First-principles data

With AM05, we obtain for Co₅PtNi₂ (space group I4/mmm) (remark: doubtful: it includes the strain energy of another functional's geometry) a formation energy of 0.0 eV/atom.
With DFT-PBEsol, we obtain for CrPt₁₂ (space group Im3̄) (remark: not the ground state) a formation energy of 0.0 eV/atom.
Calculations on Th3P4-type La₃S₄ with DFT (LDA) (remark: doubtful: it includes the strain energy of another functional's geometry) yield a formation energy of -2.4 eV/atom. Experimentally, it has a formation enthalpy of -401 kcal/mol, or -2.48 eV/atom (298 K).
Calculations on AcMnTeO₆ (space group P3̄1m) with DFT-PBEsol (remark: not the ground state) yield a formation energy of -1.9 eV/atom.
Calculations on TiWCN (space group R3m) with DFT-PBEsol yield a formation energy of -0.8 eV/atom.
Calculations on Cd₂Y₄Au₄ZnAgIn₆ (space group Imm2) with r2SCAN+rVV10 (remark: doubtful: it includes the strain energy of another functional's geometry) yield a formation energy of -0.5 eV/atom.
With AM05, we obtain for CaAl₂Te₄ (space group I422) a formation energy of -0.7 eV/atom.
With RPA@r2SCAN, we obtain for HfTiRuCo (space group P4mm) a formation energy of -0.5 eV/atom.
With hybrid DFT (HSE06), we obtain for In₄NPAs₂ (space group P3m1) (remark: doubtful: it includes the strain energy of another functional's geometry) a formation energy of -0.1 eV/atom.
Calculations on Sr₂HfMoO₆ (space group Fm3̄m) with AM05 (remark: doubtful: it includes the strain energy of another functional's geometry) yield a formation energy of -2.8 eV/atom.
With DFT-PBEsol, we obtain for AlNb₂Mo (space group P4/mmm) a formation energy of -0.2 eV/atom.
With DFT-PBEsol, we obtain for copper(II) hexafluorozirconate (space group P1̄) a formation energy of -2.9 eV/atom.
Calculations on SnPt3S8 (space group P-3m1) with r2SCAN-L (remark: doubtful: it includes the strain energy of another functional's geometry) yield a formation energy of -0.4 eV/atom.
With DFT-PBEsol, we obtain for FeCuS₃ (space group R3̄) a formation energy of -0.3 eV/atom.
Calculations on Sb4Se3 (space group R-3m) with PET-OMAD-S (machine-learned potential) yield a formation energy of -0.2 eV/atom.
With SCAN, we obtain for BaY2O2 (space group I4/mmm) (remark: doubtful: it includes the strain energy of another functional's geometry) a formation energy of -2.6 eV/atom.
With DFT (LDA), we obtain for CsNaO8BrCl (space group R3m) a formation energy of -0.8 eV/atom.
Calculations on Ca₈Pd₅AuZn₂ (space group Fmm2) (Fmm2 ordered phase, 17% dissimilar pairs) with DFT-PBEsol yield a formation energy of -0.6 eV/atom.
Calculations on Na₂AlScTe₄ (space group P2/m) with mBEEF yield a formation energy of -1.0 eV/atom.
Calculations on Ba8InN4 (space group R-3m) with BLYP yield a formation energy of -0.6 eV/atom.
Calculations on TaNbRuCo3 (space group R3m) with TPSS (remark: doubtful: it includes the strain energy of another functional's geometry) yield a formation energy of -0.1 eV/atom.
With MACE-MPA-0 (machine-learned potential), we obtain for Mg3IrO6 (space group R-3) a formation energy of -2.0 eV/atom.
Calculations on Pt4AgPdPb2 (space group I4/mmm) with PET-OMAD-S (machine-learned potential) yield a formation energy of -0.1 eV/atom.
Calculations on VMoB2 (space group Amm2) with DFT (LDA) (remark: doubtful: it includes the strain energy of another functional's geometry) yield a formation energy of -0.7 eV/atom.